Calculated properties

Crystal  System  Functional  Remark  Mean bond length of surface oxygen with 3 cation neighbours [Å]  Mean net Bader charge of surface O coordinated to 3 metal atoms [e]
freestanding (110)-oriented cubic Fm-3m HfO2 thin film with a thickness of 12 cation layers  bare surfaces, constrained to its original symmetry  r²SCAN+rVV10  not checked against measurements; keeps its phase only while its symmetry is held  2.14  -1.32